{"formula": "Ru-Zn compound Ru₃Zn", "sg": "#187", "xc": "HSE06 hybrid DFT", "average volume per atom [Å³/atom]": 13.4}
{"formula": "Al₅GaSb₃As₃", "sg": "#156", "xc": "DFT (PBEsol)", "average volume per atom [Å³/atom]": 25.9}